Calculated properties

Q: What does r²SCAN+D4 give for neutral H in an interstitial position in AlB8Mg3 [P6/mmm] (48-atom supercell, referenced to the pure elements) (remark: doubtful: it includes the strain energy of another functional's geometry)?
A: The defect formation energy is 0.8 eV.

Task: estimate the LDA result for the (100) surface plane of InMgPt [I4mm] (12.1 Å thick film).
Answer: density of states within about 0.2 eV of the Fermi level 0.293 states/eV per atom

Task: estimate the HSE06+D3(BJ) result for a Sb atom occupying a S lattice site (site 2 of 4) in MoS8Ta2W [P-6m2] (12.5% Sb-doped).
Answer: density of states within about 0.4 eV of the Fermi level 0.336 states/eV per atom

Task: estimate the r2SCAN result for Ba2PbB6O12 [R-3].
Answer: lattice constant a 7.230 Å and lattice constant c 18.67 Å

Task: estimate the SOGGA result for Nb3O10V [Pm] (remark: doubtful: it includes the strain energy of another functional's geometry).
Answer: energy of mixing from V2O5 and Nb2O5 in the Pmmn structure 11.97 meV/atom

Q: What does DD-RSH-CAM give for a Na atom occupying a Sn lattice site in α-PbO2-type O2Sn (1/8 substitution) (remark: doubtful: the k-mesh, or the interpolation on it, may be too coarse)?
A: The calculated gap between filled and empty levels is 0.887 eV.

Task: estimate the r2SCAN result for HfN8Zr7 [P-6m2].
Answer: density of states within about 0.4 eV of the Fermi level 0.259 states/eV per atom

Task: estimate the HSE06 result for the (11-20) surface plane of Cd2S3TeZn2 [R3m] (10.1 Å thick film).
Answer: calculated band gap 2.1 eV

Q: What does PBEsol give for Li substituting for Nb in A15 Nb3Pt [Pm-3n] (1 in 24)?
A: The substitution energy is 0.8 eV.

Task: estimate the WC result for the (001) surface plane of Cu2Ge3Sr3 [Cmcm] (7.9 Å thick film) (remark: doubtful: it includes the strain energy of another functional's geometry).
Answer: surface energy 1.0 J/m²

Q: What does LDA give for Au [Im-3m]?
A: The density of states within about 0.4 eV of the Fermi level is 0.287 states/eV per atom.

Task: estimate the rVV10+SOC result for NbVB [I4/mmm].
Answer: volume 12 Å³ per atom

Q: What does HISS give for an Ag atom occupying an In lattice site in CInZr2 [R-3m] (1/7 substitution)?
A: The density of states within about 0.4 eV of the Fermi level is 0.298 states/eV per atom.

Q: What does HSE06 give for the (100) surface of BeCd3Te4 [I-42m] (12.5 Å film)?
A: The surface energy is 0.7 J/m².

Task: estimate the r²SCAN+rVV10 result for a Li atom occupying a Zn lattice site in BMg2N3Zn [P63/mmc] (1/6 substitution).
Answer: substitution energy 0.4 eV

Task: estimate the PBEsol result for Ag2InAsSe4 [Aem2] (remark: doubtful).
Answer: hole mass (harmonic mean over directions) 1.270 m_e

Task: estimate the PBEsol result for a Pb atom occupying an Al lattice site (site 3 of 3) in Al6N8SnZn [P-42m] (1/12 substitution) (remark: doubtful).
Answer: net spin moment of the cell 0.109 μB and largest spin moment on one atom 0.016 μB

Task: estimate the PBEsol result for Al6CuRu5 [C2/m].
Answer: density of states within about 0.4 eV of the Fermi level 0.559 states/eV per atom

Q: What does rMS-RPBEl give for the (100) surface of SrScIn [P4/nmm] (12.3 Å film) (remark: doubtful: it includes the strain energy of another functional's geometry)?
A: The surface energy is 0.9 J/m².

Q: What does LDA give for the (001) surface of AlSiP3 [Pnma] (12.1 Å film) (remark: doubtful: it includes the strain energy of another functional's geometry)?
A: The surface energy is 0.9 J/m².

Task: estimate the r2SCAN result for the (110) surface of ScPt2In [Fm-3m] (9.2 Å film).
Answer: surface energy 1.1 J/m²

Q: What does r2SCAN give for the (001) surface of Hf4NO [P21/c] (14.0 Å film)?
A: The surface energy is 2.7 J/m².

Q: What does TPSS give for Zr3PdPtNiAl3 [P-6] (remark: doubtful: it includes the strain energy of another functional's geometry)?
A: The energy of formation is -0.8 eV per atom.

Task: estimate the HISS result for AgF6Hg [P-1].
Answer: density of states within about 0.4 eV of the Fermi level 0.111 states/eV per atom